Simulation summary

Formula	Space group	Case	Method	Computed band gap [eV]	experiment
ferroelectric LiNbO3	-	-1% uniaxial strain along [1-100]	AM05	3.46	unstrained LiNbO3 (R3c): band gap 4.0 eV (approximate value)
SnSiGe2	Cm	+2% uniaxial strain along [100], other dimensions held	r2SCAN	0.30	-